{"formula": "TlSc3N2", "sg": "P63/mmc", "xc": "r²SCAN", "net spin moment [μ_B/atom]": 0.00}
{"formula": "Ruddlesden-Popper Ba2ZrO4", "case": "calcium substitutional on zirconium (CaZr)", "xc": "the study of a defect (r²SCAN, against HSE06's band edges, with one trapped carrier's self-interaction removed)", "defect formation energy E_f (E_F at midgap, most favorable chemical potentials) [eV]": -0.23}
{"formula": "ZrIr2Si2", "sg": "P4/nmm", "xc": "r²SCAN", "D_calc [g/cc]": 11.24, "energy relative to the most stable decomposition products [meV atom⁻¹]": 11, "atomization energy per atom [eV atom⁻¹]": 6.86, "N(E_F) [per eV per atom]": 0.55}
{"formula": "LuY7Cr8Te8O48", "sg": "P-1", "xc": "r²SCAN+U", "computed electronic band gap [eV]": 3.24}